Simulation summary

Mn4Ir2Co4CuAuAl4 (I-42m, tetragonal)
functional: TASK
net spin moment: 1.26 μB per atom

FrNaH2 (P4/nmm, tetragonal), neutral interstitial hydrogen (H_i), 32-atom supercell
functional: DFT-r2SCAN
remark: doubtful: the cell's symmetry or starting geometry may have kept it from a lower structure
largest atomic shift in the host crystal: 0.097 Å

Cu7Zn (Fm-3m, cubic), neutral copper vacancy (V_Cu) (next to 12 Cu), 32-atom cell, Cu-rich growth conditions
functional: PET-OMat-S (machine-learned potential)
formation energy E_f: 1.13 eV

InS, Ge substituting for In in a sheet, 1 in 18
functional: DFT-r2SCAN
remark: doubtful
work function φ: 4.62 eV

PbSnS2 (C2/m, monoclinic), (010) surface, 16.4 Å thick film
functional: DFT-r2SCAN
average nearest-neighbor distance ⟨d_NN⟩: 2.672 Å
height difference between the highest and lowest nuclei in the film: 15.53 Å
shortest interatomic distance: 2.617 Å

Nb4V2Mo3 (P-3m1, trigonal), (10-10) surface, 7.8 Å thick film
functional: DFT-HSE06
electronic density of states near the Fermi level (within about 0.2 eV): 0.768 states/eV per atom

CaC2-type CeC2, (110) surface, 13.1 Å thick film
functional: DFT-HSE06
theoretical band gap E_g: 0.00 eV
lab value: bulk CeC2 (CaC2 type, I4/mmm): band gap = 0 eV (metallic, no gap)

β′-Mg9Si5
functional: r2SCAN+SOC
ΔE_f: -0.13 eV/atom

InBPAs (Pmm2), neutral B vacancy, 32-atom cell, from the pure elements
functional: PET-OMat-S (machine-learned potential)
formation energy E_f: -0.68 eV

CrCo5 (C2/m, monoclinic), (100) surface, 14.7 Å thick film
functional: DFT-PBEsol
remark: doubtful
theoretical band gap E_g: 0.00 eV

Co8Ni2Pt (C2/m, monoclinic)
functional: SOGGA
electronic density of states near the Fermi level (within about 0.4 eV): 1.133 states/eV per atom
spin polarization ratio near the Fermi energy: -65.94 %
largest on-site spin moment: 1.713 μB

Ti5Co6Cu (Immm, orthorhombic), (001) surface, 12.1 Å thick film
functional: DFT-HSE06
remark: doubtful: it includes the strain energy of another functional's geometry
E_surf: 2.48 J m-2

Ta2Co3Sn (P63/mmc)
functional: PET-OMat-S (machine-learned potential)
ΔE_f: -0.12 eV/atom

Fr3K2AgSb2 (R-3m, rhombohedral)
functional: BEEF-vdW
theoretical largest spacing between adjacent energy levels near the Fermi level: 0.760 eV
theoretical occupied-unoccupied gap: 0.760 eV

Ba3PbO4 (Amm2)
functional: SevenNet-l3i5+D3(BJ) (machine-learned potential)
remark: doubtful: the cell and its end members may not have kept one structure
formation energy referenced to the Pbcm phases of PbO and BaO: -25.14 meV/atom

SrZrTeO6 (P312, trigonal), neutral interstitial zirconium (Zr_i), 27-atom supercell, referenced to the pure elements
functional: DFT-HSE06
remark: doubtful: it includes the strain energy of another functional's geometry
formation energy E_f: -3.45 eV

Ga2S2Te (I41md, tetragonal), palladium dopant on a gallium site (Pd_Ga), substituted fraction x = 1/12
functional: DFT-PBEsol
remark: doubtful
substitution energy: 2.59 eV

Ta2NiAl3 (R-3m), Au substituting for Ni, 1 in 4
functional: PBEsol+DMFT
largest local d moment surviving at long times in the paramagnet: 0.053 μB
largest unscreened (instantaneous) d-shell local moment: 0.983 μB

Pd7B3 (P63mc, hexagonal)
functional: DFT-HSE06
electronic density of states near the Fermi level (within about 0.4 eV): 0.260 states/eV per atom

SnZrCl6 (R-3, rhombohedral), silver dopant on a tin site (Ag_Sn), substituted fraction x = 1/4
functional: LAK
remark: doubtful: it includes the strain energy of another functional's geometry
substitution energy: 2.07 eV

MgAgF4 (P21/c), (001) surface, 5.4 Å film
functional: HSE12
theoretical band gap E_g: 0.00 eV

In2Ga2AsSb3 (P3m1, trigonal), (11-20) surface, 4.4 Å thick film
functional: DFT (LDA)
CBM depth below vacuum: 3.88 eV

ordered Hf0.75Ti0.25S2 (R-3m, rhombohedral)
functional: rVV10
hole conductivity effective mass (directional harmonic mean): 0.701 m_e
G_VRH: 18.56 GPa
modulus of elasticity (Hill average): 48.09 GPa
elastic stiffness c11: 136.2 GPa
elastic stiffness c12: 27.86 GPa

Mg2Sc2Cu (I4/mmm, tetragonal), neutral interstitial magnesium (Mg_i), 25-atom supercell, referenced to the pure elements
functional: DFT-HSE06
remark: doubtful: it includes the strain energy of another functional's geometry
formation energy E_f: 2.32 eV

AgBrCl (Cm, monoclinic), sheet, 3 monolayers
functional: DFT-r2SCAN
electronic density of states near the Fermi level (within about 0.2 eV): 0.790 states/eV per atom

Mg2PdGa3 (P63/mmc, hexagonal), (10-10) surface, 13.6 Å thick film
functional: DFT-PBEsol
work function φ: 3.88 eV

Ba2BiNbO6 (C2/m, monoclinic), (010) surface, 12.0 Å thick film
functional: DFT-r2SCAN
CBM depth below vacuum: 2.30 eV

AlB2-type HfB2, iron dopant on a hafnium site (Fe_Hf), substituted fraction x = 1/8
functional: DFT (LDA)
remark: doubtful
substitution energy: 4.35 eV

Ta3Zn2N (P4132)
functional: DFT-PBEsol
longitudinal sound speed in the polycrystalline material: 5.390 km s⁻¹
isotropic aggregate V_S: 3.089 km s⁻¹
elastic-constant Debye temperature T_D: 426.1 K

Pt3Cu2Al10 (I4/mmm), neutral H interstitial, 30-atom cell, from the pure elements
functional: DFT-PBEsol
formation energy E_f: 0.45 eV

Zr4N3 (I4/mmm, tetragonal)
functional: DFT-PBEsol
elastic stiffness c33: 391.0 GPa
elastic stiffness c44: 120.4 GPa
Hill-averaged Poisson ratio: 0.295
longitudinal sound speed in the polycrystalline material: 7.119 km s⁻¹
isotropic aggregate V_S: 3.841 km s⁻¹
elastic-constant Debye temperature T_D: 535.6 K

NiAs-type CoSb, (11-20) surface, 5.7 Å thick film
functional: HISS
electronic density of states near the Fermi level (within about 0.4 eV): 0.319 states/eV per atom
spin polarization ratio near the Fermi energy: 14.21 %
largest on-site spin moment: 1.827 μB